[r2SCAN] SrLaH5 (space group C2/m): crystal density = 4.14 g/cc, energy relative to the most stable decomposition products = 7 meV atom⁻¹, cohesive energy (E_coh) = 3.16 eV atom⁻¹
[r2SCAN] TlHf5N4 (space group R-3m): volume = 13.7 A^3/atom
[PBE] Rb3Ba5Au10Sn2 (space group R-3m): volume = 36.5 A^3/atom
[HSE06] Ca4Bi2Te (space group Pbam): theoretical energy band gap = 0.96 eV
[r2SCAN] (100)-oriented rock salt CdO surface: ionisation energy = 4.98 eV
[HSE06] Ge(111) with mixed F/I/OLi termination (1/3 ML each) under −2% strain: ionisation energy = 4.73 eV
[r2SCAN] PdGeP (space group P213): formation energy per atom = -0.20 eV atom⁻¹
[HSE (33% exact exchange) with PBEsol spin-orbit shift] GaAs containing 10^18.2 Zn atoms/cm³, grown at 400 °C and anion richness 0.6 (0 = anion-poor, 1 = anion-rich): acceptor depth = 0.0236 eV
[r2SCAN+rVV10] GaSbO4 (space group P21/c): volume = 10.7 A^3/atom
[VASP (PBE-D3)] FER-type SiO2 at 270 K and 1 bar, Kr alone: diffusion barrier = 3.39 RT, log10 of the Henry coefficient K_H in mol/(kg bar) = 1.69
[HSE (25% exact exchange in Si, 33% in Ge) defect energies with mass action] Ga-doped Si with a doping level of 10^20.4 cm⁻³ and a growth temperature of 1200 °C: log₁₀ of the free-hole density n_h in cm⁻³ = 20.40, log10 concentration at the solubility limit (at./cm³) = 20.06, chemical-potential supersaturation = 0.211 eV
[an independent-particle absorption spectrum with spin-orbit coupling (PBE, with HSE06's shift)] anti-CdCl2-type Cs2O, gap: HSE06, wavelength: 589, thickness: 500: theoretical optical absorption edge minus bandgap (with SOC) = 0.68 eV, polarization-dependent absorption edge shift including spin-orbit effects = 0.32 eV, absorption coefficient α at λ = 589 nm (SOC included) = 0.00 per μm, maximum theoretical photovoltaic efficiency of a 500 nm thick absorber layer including spin-orbit coupling = 3.9 %, n(589 nm) with SOC = 2.20, Δn (589 nm, with SOC) = 0.009
[HSE06 with charge correction, band edges from PBE+U corrected to HSE06] 1000 nm Ga19In17N36 layer (doping level 3E16/cm³) containing Hg impurities: defect energy level relative to the valence band maximum = 0.7621 eV
[r2SCAN] CaRhF5 (space group C2/c): formation energy per atom = -2.82 eV atom⁻¹
[r2SCAN+rVV10] La2OsZn (space group Fm-3m): crystal density = 9.36 g/cc, energy relative to the most stable decomposition products = 131 meV atom⁻¹, cohesive energy (E_coh) = 4.79 eV atom⁻¹, DOS at the Fermi level = 0.73 per eV per atom
[r2SCAN] LaIr2As2 (space group P4/nmm): crystal density = 11.97 g/cc, energy relative to the most stable decomposition products = 9 meV atom⁻¹, cohesive energy (E_coh) = 5.68 eV atom⁻¹, DOS at the Fermi level = 0.46 per eV per atom
[PBE] AcRh (space group Cmcm), (010) surface: WF = 2.58 eV
[r2SCAN] (10-12)-oriented TiVN2 surface (space group P63/mmc): WF = 4.16 eV
[RPBE harmonic vibrations] Cu/Ir/Ru(0001) under −0.2% strain at 190 °C: metal–CO stretching frequency for on-top CO = 408 cm⁻¹, ν(C–O) of atop CO = 2046 cm⁻¹
[r2SCAN+rVV10] MgBeSe2 (space group Pna21): crystal density = 3.75 g/cc, energy relative to the most stable decomposition products = 48 meV atom⁻¹, cohesive energy (E_coh) = 3.94 eV atom⁻¹
[BEEF-vdW] Hf5Ge3Si (space group P63/mcm): theoretical energy band gap = 0.00 eV
[r2SCAN] (10-10)-oriented PON surface (space group P32): γ_surf = 1.37 J/m²
[r2SCAN] LiLu2Ru (space group Fm-3m): magnetic moment per atom = 0.00 μB/atom
[r2SCAN] PrFeSi2 (space group P21/m) (remark: 4f moments left out): magnetic moment per atom = 0.00 μB/atom
[LDA] LaCuC (space group P42/mmc), compare: mixture: volume V calculated within the local density approximation (LDA) = 17.03 A^3/atom, E_form calculated within the LDA = -0.024 eV atom⁻¹
[r2SCAN] K2Zn2BeO4 (space group P-1): magnetic moment per atom = 0.00 μB/atom
[r2SCAN] Pd3Tl (space group R-3m), interstitial H: H–host binding energy for a single guest atom = 0.52 eV, ΔV_rel(H_i) = 2.2 Å3, total magnetic moment of the cell with one extra H atom relative to the pristine cell = 0.00 μB
[r2SCAN] (001)-oriented BaPd2Si surface (space group Cmcm): WF = 3.12 eV
[our DFT code (r2SCAN)] ZnTe containing 10^17.8 P atoms/cm³, grown at 900 °C and anion richness 0.35 (0 = anion-poor, 1 = anion-rich) (remark: in holes, at the solubility limit): base-10 logarithm of the doping limit per cm³ = 20.20
[r2SCAN] Rh2PbSi (space group Pmmn): crystal density = 10.63 g/cc, energy relative to the most stable decomposition products = 13 meV atom⁻¹, cohesive energy (E_coh) = 5.16 eV atom⁻¹, DOS at the Fermi level = 0.30 per eV per atom
[r2SCAN] KAlF4 (space group P4/mbm): crystal density = 3.03 g/cc, energy relative to the most stable decomposition products = -11 meV atom⁻¹, cohesive energy (E_coh) = 4.96 eV atom⁻¹
[r2SCAN] Li3Ba4SiP2 (space group R3m), (0001) surface (remark: on the first side of (0001), nearest to Li and Si): E_a(N2(g) dissociative adsorption, r2SCAN) = 0.76 eV, dissociation barrier of adsorbed N2 (r2SCAN) = 1.16 eV, transition-state (TS) energy for N2 splitting at the r2SCAN level = 0.76 eV, DFT-r2SCAN energy of side-by-side N2 dissociation products = -0.64 eV